| Compound | Symmetry | System | Functional | Remark | Specific surface energy [J m⁻²] |
|---|---|---|---|---|---|
| BaMgBi2 | P4/nmm | (100) surface, 9.3 Å film | MACE-MPA-0 (machine-learned potential) | - | 0.46 |
| HfTi4MoN6 | C2/m | (100) surface, 9.1 Å film | r2SCAN+rVV10 | - | 2.95 |
| Ba2MoO4 | I4/mmm | (001) surface, 13.5 Å film | PBEsol | - | 0.49 |
| Ga2SSeTe(010) slab | Cc | t_film = 6.9 Å | PBEsol | - | 0.51 |
| V3Rh2Pt(110) slab | P4/mmm | t_film = 5.7 Å | optB88-vdW | doubtful: it includes the strain energy of another functional's geometry | 2.73 |
| Au2AgIn | I-4m2 | (100) surface, 10.2 Å film | PBEsol | - | 1.04 |
| MgBiS2Br(100) slab | C2/m | t_film = 12.6 Å | rMS-RPBEl | doubtful: it includes the strain energy of another functional's geometry | 0.24 |
| Ag8Ga(100) slab | I4/mmm | t_film = 8.5 Å | r2SCAN+SOC | doubtful: it includes the strain energy of another functional's geometry | 1.06 |